Calculated properties

Crystal & Space group & System & Theory & Remark & Result \\
\hline
V2RuIrRh8 & C2/m & - & HSE & - & calculated band gap 0.00 eV \\
ordered PbS$_{0.5}$Se$_{0.375}$Te$_{0.125}$ & #2 & neutral Pb-site vacancy (site 3 of 4), supercell size: 32 atoms & r²SCAN & - & mean outward shift of the defect site's first shell of neighbours 0.123 Å; largest shift of a host atom 0.203 Å \\
ZnBF5 & C2/c & Bi substituting for Zn, 1 in 4 & RS-DDH & doubtful & calculated widest gap near the Fermi level 5.362 eV \\
URuB$_4$ & #65 & (010) surface plane, 9.3 Å slab & PBEsol+SOC & - & work function 3.30 eV \\
Ta$_2$Se & #129 & Ag incorporated on the Ta sublattice (13-fold site), 1/16 substitution & r2SCAN+rVV10+SOC & - & density of states within about 0.4 eV of the Fermi level 0.441 states/eV per atom \\
NiTeO$_2$ & #166 & F incorporated on the O sublattice, 1/16 substitution & r²SCAN & - & lattice constant a 3.153 Å; lattice constant c 18.64 Å; mean distance from the doped site to its 4 nearest neighbours 2.192 Å; change in volume per atom 1.240 % \\
SrYLuF$_8$ & #5 & - & r²SCAN & - & median energy of the optical transitions 13.23 eV; energy of mixing from SrY2F8 and SrLu2F8 in the C2/m structure 0.453 meV/atom \\
SrCaAuN & #63 & (110) surface plane, 10.8 Å slab & DFT-LDA & - & ionization energy 2.83 eV \\
TaOsSb & F-43m & (110) surface, 10.9 Å film & r2SCAN+SOC & doubtful: it includes the strain energy of another functional's geometry & surface energy 2.14 J/m2 \\
LaAl$_3$O$_6$ & #15 & - & PBEsol+D3(BJ) & - & calculated band gap 3.97 eV \\
HfTaC$_2$ & #129 & (100) surface plane, 4.8 Å slab & PET-OMat-S (machine-learned potential) & - & surface energy 3.31 J/m2 \\
Ta$_3$WMo$_2$ & - & (100) film, thickness ≈ 9 Å, indices referred to the ordered cell, Nb substituted for the outermost Mo & r²SCAN & - & work function 4.87 eV \\
Ba2PtSi & Amm2 & - & r²SCAN & - & density of states within about 0.4 eV of the Fermi level 0.573 states/eV per atom \\
AcBr$_2$I & #63 & (001) surface plane, 9.5 Å slab & TASK & - & electron affinity 2.12 eV \\
ordered RuGe$_{0.125}$Si$_{0.875}$ & #123 & - & HSE & - & density of states within about 0.4 eV of the Fermi level 0.122 states/eV per atom \\
Pd5InGe & P4/mmm & Zn substituting for Pd (12-fold site), 1 in 20 & DFT-LDA & doubtful: it includes the strain energy of another functional's geometry & substitution energy -0.27 eV \\
La$_2$Ru$_2$Al & #15 & - & MACE-MPA-0 (machine-learned potential) & - & volume 22.2 Å³/atom \\
La2Ni3Au4 & Fmmm & - & MACE-MPA-0 (machine-learned potential) & - & energy of formation -0.51 eV/atom \\
Mg2Pb2Se3Te & P1 & (010) surface, 8.3 Å film & HSE & - & electron affinity 3.25 eV \\
GeSi7 & P-4m2 & Sb substituting for Ge, 1 in 4 & HSE & - & calculated widest gap near the Fermi level 0.910 eV; calculated gap between filled and empty levels 0.000 eV \\
spinel nickel cobalt sulfide & - & neutral S-site vacancy, vs. pure elements, 28 atoms/cell & GGA-PBEsol & - & defect formation energy 2.78 eV \\
MgCd3S3Se & P3m1 & (11-20) surface, 10.4 Å film & r²SCAN & - & ionization energy 6.17 eV \\
VWTa2S8 & #187 & P substitutional on S (P_S) (site 4 of 4), on 1 of 24 sublattice sites & r2SCAN+D3(BJ) & - & density of states within about 0.4 eV of the Fermi level 0.379 states/eV per atom; largest spin moment on one atom 1.017 μB \\
TaNb$_{14}$Ir & #65 & - & DFT-LDA & - & density of states within about 0.4 eV of the Fermi level 1.176 states/eV per atom \\